Computed values

compound	space group	case	method	result
Fe₂MnO₅	C2/c	double counting: following, bands: pbesol, kelvin: 600, wavelength: 633	PBEsol+DMFT at 600 K with no U on the anions	paramagnetic band gap in the DMFT optical calculation 1.2 eV; R(633 nm) from DMFT 23 %; DMFT absorption coefficient at 633 nm 12.5 per μm; photon energy at which an insulator's DMFT absorption coefficient reaches 5 μm⁻¹ 1.5 eV; share of incident solar energy absorbed by a 200 nm thin film in DMFT 63 %
Ag₃Ga₂Mg	Pmmn	-	r²SCAN	shear modulus 26 GPa; Young's modulus E 69 GPa
ClH₃INSn	P-1	-	HSE06	calculated E_gap 3.54 eV
BBeGaO₄	R3	-	HSE06	calculated E_gap 6.45 eV